With r2SCAN+U shifted to the HSE06 gap, we obtain for BiCo2F9 (bismuth cobalt fluoride) (C2) a refractive index n (λ → ∞) of 1.71, a high-frequency dielectric constant of 2.94, a refractive index at 589 nm of 1.77, a birefringence in the long-wavelength limit of 0.088, a Δn(589 nm) of 0.110 and a Vd of 16.
Calculations on Fe4O5F3 (P-1) with r2SCAN+U shifted to the HSE06 gap yield a refractive index n (λ → ∞) of 2.45, a high-frequency dielectric constant of 6.02, a refractive index at 589 nm of 2.48, a birefringence in the long-wavelength limit of 0.358, a Δn(589 nm) of 1.377 and a direct-transition absorption onset at α = 1 × 10⁴ cm⁻¹ of 1.53 eV.
Calculations on C8H9CoNO6 (P-1) with r2SCAN+rVV10 shifted to the HSE06 gap yield a refractive index n (λ → ∞) of 1.72, a high-frequency dielectric constant of 2.95, a refractive index at 589 nm of 1.75, a birefringence in the long-wavelength limit of 0.309, a Δn(589 nm) of 0.341 and a Vd of 29.
Calculations on AlPo (P6_3/mmc) with r2SCAN+rVV10 shifted to the HSE06 gap yield a refractive index n (λ → ∞) of 3.01, a high-frequency dielectric constant of 9.07, a refractive index at 589 nm of 3.50, a birefringence in the long-wavelength limit of 0.184, a Δn(589 nm) of 0.398 and a direct-transition absorption onset at α = 1 × 10⁴ cm⁻¹ of 1.82 eV.
With r2SCAN+U shifted to the HSE06 gap, we obtain for AgFe2Mo3O12 (silver iron molybdenum oxide) (P-1) a refractive index n (λ → ∞) of 2.21, a high-frequency dielectric constant of 4.90, a refractive index at 589 nm of 2.21, a birefringence in the long-wavelength limit of 0.117, a Δn(589 nm) of 0.169 and a direct-transition absorption onset at α = 1 × 10⁴ cm⁻¹ of 1.23 eV.
With r2SCAN shifted to the HSE06 gap, we obtain for Li4RuH6 (lithium ruthenium hydride) (R-3c) a refractive index n (λ → ∞) of 2.00, a high-frequency dielectric constant of 4.01, a refractive index at 589 nm of 2.06, a birefringence in the long-wavelength limit of 0.023, a Δn(589 nm) of 0.028 and a Vd of 23.
With r2SCAN shifted to the HSE06 gap, we obtain for Sr2LiNTe (P4/mmm) a refractive index n (λ → ∞) of 2.49, a high-frequency dielectric constant of 6.18, a refractive index at 589 nm of 2.63, a birefringence in the long-wavelength limit of 0.203, a Δn(589 nm) of 0.073 and a direct-transition absorption onset at α = 1 × 10⁴ cm⁻¹ of 0.99 eV.
Calculations on Sr2SmBiO6 (strontium samarium bismuth oxide) (P2_1/c) with r2SCAN shifted to the HSE06 gap yield a refractive index n (λ → ∞) of 1.99, a high-frequency dielectric constant of 3.96, a refractive index at 589 nm of 2.04, a birefringence in the long-wavelength limit of 0.015, a Δn(589 nm) of 0.016 and a Vd of 24.